DFT results

- low-cristobalite SiO<sub>2</sub>(101) carrying 4.9 single silanol (≡Si–OH) sites per nm², etch step (*O)2SiF2 + SF4(g) → (*O)SiF3 + *OSF3 (SF4 breaking the Si-O back bond; once the site has reacted with 1 HF), 1.63 nm² cell: rev-vdW-DF2//r²SCAN+rVV10 (remark: not checked against measurements) reactant adsorption energy (negative if bound) -0.47 eV, E(product) − E(separated reactants) 0.49 eV, product energy relative to the separated reactants at the best site found 0.01 eV
- Si(100)(2×1)-Cl, one Cl atop each dimer atom, etch step Cl2(g) → Cl (held as an anion, near the surface but with no covalent bond to it) + Cl (on the site's own Si and its neighbour Si), with the surface's Si-Si (the named bond) parted (the first reaction of Cl2 near the Si-Si dimer bond of (*Ge)2(*SiCl)SiCl; Ge in place of two of the site's Si neighbours), 1.18 nm² cell: HSE06-D3(BJ)//r²SCAN+rVV10 with a ωB97M-V cluster correction (remark: not checked against measurements) adsorption energy before reaction (negative if bound) -0.18 eV, E(product) − E(separated reactants) 0.10 eV
- Si<sub>0.5</sub>Ge<sub>0.5</sub>(100) 2×1 with a single F bonded to each dimer atom, etch step (*Si)SiF3 + F2(g) → *SiF + SiF4(g) (F2 breaking the last Si-Si back bond; once the site has reacted with 2 F2), at a site where one Si atom starts bonded to F at 1.56, F at 1.59, F at 1.60, Si at 2.34 Å, 1.22 nm² cell: HSE06-D3(BJ)//r²SCAN+rVV10 (remark: not checked against measurements; one random arrangement of the alloy) adsorption energy before reaction (negative if bound) -0.06 eV, energy change of reaction, separated reactants to products after desorption -7.54 eV